Computed values

At the r²SCAN+U level, SrMn$_{4}$O$_{8}$ (strontium manganese oxide) (space group C2/m) shows a vibrational free energy (50 K) of 72 meV/atom, a vibrational free energy (100 K) of 71 meV/atom, a vibrational free energy (200 K) of 64 meV/atom, a vibrational free energy (298 K) of 50 meV/atom, a vibrational free energy (600 K) of -27 meV/atom and a vibrational free energy (1000 K) of -185 meV/atom.
At the DFT-r2SCAN level, La2PN (space group P2/c) shows a vibrational free energy (50 K) of 36 meV/atom, a vibrational free energy (100 K) of 32 meV/atom, a vibrational free energy (200 K) of 15 meV/atom, a vibrational free energy (298 K) of -13 meV/atom, a vibrational free energy (600 K) of -141 meV/atom and a vibrational free energy (1000 K) of -369 meV/atom.
At the DFT-r2SCAN level, CsBiF$_{6}$ (cesium bismuth fluoride) (space group R$\bar{3}$) shows a vibrational free energy (50 K) of 41 meV/atom, a vibrational free energy (100 K) of 35 meV/atom, a vibrational free energy (200 K) of 13 meV/atom, a vibrational free energy (298 K) of -18 meV/atom, a vibrational free energy (600 K) of -154 meV/atom and a vibrational free energy (1000 K) of -392 meV/atom.
At the DFT-r2SCAN level, ZnSi64 (space group P-43m) shows a vibrational free energy (50 K) of 61 meV/atom, a vibrational free energy (100 K) of 60 meV/atom, a vibrational free energy (200 K) of 51 meV/atom, a vibrational free energy (298 K) of 35 meV/atom, a vibrational free energy (600 K) of -51 meV/atom and a vibrational free energy (1000 K) of -222 meV/atom.
At the DFT-r2SCAN level, LaInS3 (space group Pnma) shows a vibrational free energy (50 K) of 32 meV/atom, a vibrational free energy (100 K) of 29 meV/atom, a vibrational free energy (200 K) of 10 meV/atom, a vibrational free energy (298 K) of -19 meV/atom, a vibrational free energy (600 K) of -151 meV/atom and a vibrational free energy (1000 K) of -386 meV/atom.
At the r²SCAN+rVV10 level, Nd$_{3}$Au$_{3}$Sb$_{4}$ (neodymium gold antimonide) (space group I$\bar{4}$3d) shows a vibrational free energy (50 K) of 18 meV/atom, a vibrational free energy (100 K) of 11 meV/atom, a vibrational free energy (200 K) of -17 meV/atom, a vibrational free energy (298 K) of -57 meV/atom, a vibrational free energy (600 K) of -225 meV/atom and a vibrational free energy (1000 K) of -508 meV/atom.
According to r²SCAN+rVV10, In2AsP (space group I-42d) has a vibrational free energy (50 K) of 32 meV/atom, a vibrational free energy (100 K) of 27 meV/atom, a vibrational free energy (200 K) of 6 meV/atom, a vibrational free energy (298 K) of -25 meV/atom, a vibrational free energy (600 K) of -164 meV/atom and a vibrational free energy (1000 K) of -406 meV/atom.
According to r²SCAN+rVV10, Cs$_{2}$O$_{2}$ (cesium oxide) (space group Immm) has a vibrational free energy (50 K) of 34 meV/atom, a vibrational free energy (100 K) of 27 meV/atom, a vibrational free energy (200 K) of 3 meV/atom, a vibrational free energy (298 K) of -32 meV/atom, a vibrational free energy (600 K) of -182 meV/atom and a vibrational free energy (1000 K) of -438 meV/atom.